First-principles data

amorphous SiO2 film surface with an areal OH density of 4.1/nm², reaction C5H13O2Si* + H* → C3H8 + C2H6O2Si* at a full inhibitor layer of trimethoxy(propyl)silane (bound by Si(nPr)(OMe)3 + H* → SiC5H13O2* + CH4O; 2.8 per nm²), in-plane cell area 1.45 nm² / transition-state theory on rev-vdW-DF2//r²SCAN+rVV10 (remark: r2SCAN+rVV10 missed its lab check on layers' densities and losses; a higher saddle may lie on the way; one patch of a glass that a learned potential made; the loss may only thin the layer; the slab has a lower form) / log10 of the net rate per site in s⁻¹, ignoring competing reactions (150 °C): -16.5 / log10 of the net rate per site in s⁻¹, ignoring competing reactions (250 °C): -10.9 / log10 of the net rate per site in s⁻¹, ignoring competing reactions (350 °C): -7.1 / log10 of the net rate per site in s⁻¹, ignoring competing reactions (450 °C): -4.4
amorphous Si3N4 with 4.3 NH2 and 4.3 NH per nm², carrying the product of Mo(CO)6 → Mo(CO)5* + CO, reaction Mo(CO)5* + H2 → Mo(CO)4(H2)* + CO, 1.16 nm² slab cell, gas phase at 10 Pa / transition-state theory on ωB97M-V//r²SCAN+rVV10 (remark: not checked against measurements; its edge-sharing tetrahedra may be unusually reactive; one patch of a glass that a learned potential made; the ligand could probably leave far faster unaided; the slab has a lower form) / log10 of the net rate per site in s⁻¹, ignoring competing reactions (150 °C): -8.0 / log10 of the net rate per site in s⁻¹, ignoring competing reactions (250 °C): -5.3 / log10 of the net rate per site in s⁻¹, ignoring competing reactions (350 °C): -3.5 / log10 of the net rate per site in s⁻¹, ignoring competing reactions (450 °C): -2.2
bare Ru(0001), reaction Ru(EtCp)2 → C14H17Ru* + H* (by C-H scission; Ru(EtCp)2 = bis(ethylcyclopentadienyl)ruthenium) at a full inhibitor layer of ethanethiol (bound by EtSH → C2H5S* + ½ H2; 6.3 per nm²), less one molecule per cell,, 1.57 nm² cell, gas at 10 Pa / transition-state theory on r²SCAN+rVV10 (remark: not checked against measurements; an unconfirmed saddle; assumes that the H is carried off; with estimated vibrations) / log10 of the net rate per site in s⁻¹, ignoring competing reactions (150 °C): -3.7 / log10 of the net rate per site in s⁻¹, ignoring competing reactions (250 °C): -3.3 / log10 of the net rate per site in s⁻¹, ignoring competing reactions (350 °C): -3.0
bare Mo(110) surface, reaction MoOCl4 → MoOCl3* + Cl* at a full inhibitor layer of 3-hexyne (bound by hexyne → C6H9* + ½ H2; 3.3 per nm²), less one molecule per cell,, 1.54 nm² slab cell, gas phase at 10 Pa / transition-state theory on optB88-vdW//r²SCAN+rVV10 (remark: not checked against measurements; an upper limit; other bonds change too; with estimated vibrations) / log10 of the net rate per site in s⁻¹, ignoring competing reactions (250 °C): 4.2 / log10 of the net rate per site in s⁻¹, ignoring competing reactions (400 °C): 4.1 / log10 of the net rate per site in s⁻¹, ignoring competing reactions (550 °C): 4.1
amorphous Al2O3 film surface with an areal OH density of 7.2/nm², reaction O-H* + MoOF4 → O-MoOF3* + HF at a full inhibitor layer of aniline (bound by aniline + OH* → C6H6N* + H2O; 4.5 per nm²), 1.11 nm² slab cell, gas phase at 10 Pa / transition-state theory on r²SCAN+rVV10 (remark: not checked against measurements; from a constrained structure, not a true saddle; includes a rearrangement of the surface; one patch of a glass that a learned potential made; other bonds change too; the slab has a lower form; the true top may be higher; with estimated vibrations) / log10 of the net rate per site in s⁻¹, ignoring competing reactions (250 °C): -13.0 / log10 of the net rate per site in s⁻¹, ignoring competing reactions (400 °C): -10.3 / log10 of the net rate per site in s⁻¹, ignoring competing reactions (550 °C): -8.5
bare W(110) surface, reaction Ru(tmm)(CO)3 → Ru(tmm)(CO)2* + CO* (Ru(tmm)(CO)3 = tricarbonyl(trimethylenemethane)ruthenium) at a full inhibitor layer of butanethiol (bound by BuSH → C4H9* + S* + ½ H2; 2.7 per nm²), 1.48 nm² slab cell, gas phase at 10 Pa / transition-state theory on r²SCAN+rVV10 (remark: not checked against measurements; the inhibitors move aside, over an unknown barrier; the product can fall back, so it assumes a further step that takes 1 s; with estimated vibrations) / log10 of the net rate per site in s⁻¹, ignoring competing reactions (150 °C): -2.7 / log10 of the net rate per site in s⁻¹, ignoring competing reactions (250 °C): -5.4 / log10 of the net rate per site in s⁻¹, ignoring competing reactions (350 °C): -7.2